First-principles data

According to PBEsol on rescaled r²SCAN geometries (VASP), Ge on Ga's site at the coherent twin boundary on (111) in AsGa [F-43m, #216] (rotational twin, +1 charge state, energy zero at its bulk site on the lower-energy side of the polar interface) (remark: not checked against measurements; uncertain by about 0.005 eV from the potential step across the fault) has a site energy E_site in hexagonal (ABA) stacking at a distance of 1.2 Å from the central plane of the fault in the anion-face direction of -0.009 eV and a site energy at 2.0 Å from the fault center toward the cation face (cubic stacking) of -0.008 eV. According to r²SCAN (VASP), interstitial Cu at the stacking fault (4,1) on (0001) in CSi [P63mc, #186] (4H polytype, Zhdanov notation read toward the Si face, charge state +1, relative to its most stable bulk site on the lower-energy side of the polar fault) (remark: not checked against measurements; uncertain by about 0.005 eV from the potential step across the fault) has a relative energy of the site coordinated by 4 C, 1.0 Å from the fault centre towards the anion-terminated face of 0.055 eV, a defect site energy at a distance of 1.0 Å from the central plane of the fault in the cation-face direction (coordination: 4 Si, 6 C) of 1.703 eV, a relative energy of the site coordinated by 4 C, 1.6 Å from the fault centre towards the cation-terminated face of 0.107 eV, an E_site (1.6 Å from the fault midplane toward the anion face, neighbors: 4 Si + 6 C) of 1.657 eV, a relative energy of the site coordinated by 4 C, 3.5 Å from the fault centre towards the anion-terminated face of 0.009 eV and an E_site (4.0 Å from the fault midplane toward the anion face, neighbors: 4 Si + 6 C) of 1.638 eV. According to PBEsol on rescaled r²SCAN geometries (VASP), B on Ge's site at the intrinsic stacking fault on (111) in Ge [Fd-3m, #227] (defect charge 0, associated carrier present (high-doping regime), vs. its site in the bulk) (remark: not checked against measurements) has a site energy ΔE in a hexagonal (ABA) stacking environment, 0.4 Å from the central plane of the planar defect of 0.039 eV, a site energy ΔE in a hexagonal (ABA) stacking environment, 2.9 Å from the central plane of the planar defect of 0.035 eV and a site energy at 3.7 Å from the fault center (cubic stacking) of -0.010 eV. According to PBEsol on rescaled r²SCAN geometries (VASP), Ge on In's site at the coherent twin boundary on (111) in InP [F-43m, #216] (rotational twin, +1 charge state, energy zero at its bulk site on the lower-energy side of the polar interface) (remark: not checked against measurements; uncertain by about 0.005 eV from the potential step across the fault) has a site energy E_site in hexagonal (ABA) stacking at a distance of 1.3 Å from the central plane of the fault in the anion-face direction of 0.026 eV and a site energy at 2.1 Å from the fault center toward the cation face (cubic stacking) of -0.005 eV. At the r²SCAN (VASP) level, Bi on Si's site at the extrinsic stacking fault on (111) in Si [Fd-3m] (charge 0, with its carrier, as in a heavily doped crystal, relative to its site in the bulk) (remark: not checked against measurements) shows a site energy at 1.2 Å from the fault center (cubic stacking) of -0.011 eV, a site energy ΔE in a hexagonal (ABA) stacking environment, 2.0 Å from the central plane of the planar defect of -0.036 eV, a site energy ΔE in a hexagonal (ABA) stacking environment, 4.3 Å from the central plane of the planar defect of -0.042 eV, a site energy at 5.1 Å from the fault center (cubic stacking) of -0.038 eV and a site energy at 13.8 Å from the fault center (cubic stacking) of 0.000 eV. According to r²SCAN (VASP), Sn on Ru's site at the intrinsic stacking fault on (111) in Ru [Fm-3m] (relative to its site in the bulk) (remark: not checked against measurements; the reference site may not be converged) has a site energy ΔE in a hexagonal (ABA) stacking environment, 1.1 Å from the central plane of the planar defect of 0.775 eV, a site energy at 3.2 Å from the fault center (cubic stacking) of 0.221 eV, a site energy at 5.4 Å from the fault center (cubic stacking) of -0.073 eV and a site energy at 9.8 Å from the fault center (cubic stacking) of -0.050 eV. According to r²SCAN (VASP), Tl on Ga's site at the intrinsic stacking fault on (111) in GaP [F-43m, #216] (defect charge 0, its bulk site taken as zero) (remark: not checked against measurements) has a segregation energy in a hexagonally stacked layer 0.4 Å from the fault centre towards the cation face of -0.043 eV, a site energy E_site in hexagonal (ABA) stacking at a distance of 2.8 Å from the central plane of the fault in the anion-face direction of -0.032 eV, a site energy at 3.6 Å from the fault center toward the cation face (cubic stacking) of -0.006 eV, a relative energy of the site in a cubic-stacked layer 5.9 Å from the fault centre towards the anion-terminated face of 0.004 eV and a site energy at 9.9 Å from the fault center toward the cation face (cubic stacking) of 0.000 eV. At the HSE06 on r²SCAN geometries (VASP) level, Sc on In's site at the intrinsic stacking fault on (111) in InSb [F-43m, #216] (defect charge 0, its bulk site taken as zero) (remark: not checked against measurements) shows a segregation energy in a hexagonally stacked layer 0.5 Å from the fault centre towards the cation face of -0.062 eV and a site energy E_site in hexagonal (ABA) stacking at a distance of 3.3 Å from the central plane of the fault in the anion-face direction of -0.045 eV. At the HSE06 on r²SCAN geometries (VASP) level, Te on As's site at the intrinsic stacking fault on (111) in AsIn [F-43m, #216] (charge state +1, relative to its bulk site on the lower-energy side of the polar fault) (remark: not checked against measurements; uncertain by about 0.005 eV from the potential step across the fault) shows a site energy E_site in hexagonal (ABA) stacking at a distance of 0.4 Å from the central plane of the fault in the anion-face direction of 0.000 eV and a segregation energy in a hexagonally stacked layer 3.1 Å from the fault centre towards the cation face of -0.009 eV. According to r²SCAN (VASP), the Al vacancy at the antiphase boundary on (111) in Al3Sc [Pm-3m, #221] (displacement vector 1/2[1-10], relative to its bulk site) (remark: not checked against measurements) has a site energy ΔE with a coordination shell of 8 Al and 4 Sc, 1.1 Å from the central plane of the planar defect of 0.277 eV, a site energy ΔE with a coordination shell of 9 Al and 3 Sc, 1.1 Å from the central plane of the planar defect of -0.313 eV, a site energy ΔE with a coordination shell of 4 Sc and 8 Al, 3.5 Å from the central plane of the planar defect of 0.161 eV and a site energy ΔE with a coordination shell of 4 Sc and 8 Al, 10.6 Å from the central plane of the planar defect of 0.002 eV. According to PBEsol on rescaled r²SCAN geometries (VASP), Cd on Al's site at the intrinsic stacking fault on (111) in Al [Fm-3m] (relative to its site in the bulk) (remark: not checked against measurements) has a site energy ΔE in a hexagonal (ABA) stacking environment, 1.2 Å from the central plane of the planar defect of -0.020 eV and a site energy at 3.5 Å from the fault center (cubic stacking) of 0.018 eV. At the PBEsol on rescaled r²SCAN geometries (VASP) level, As on Al's site at the intrinsic stacking fault on (111) in AlSb [F-43m] (charge 0, relative to its site in the bulk) (remark: not checked against measurements) shows a segregation energy in a hexagonally stacked layer 0.5 Å from the fault centre towards the cation face of -0.129 eV and a site energy E_site in hexagonal (ABA) stacking at a distance of 3.1 Å from the central plane of the fault in the anion-face direction of -0.028 eV.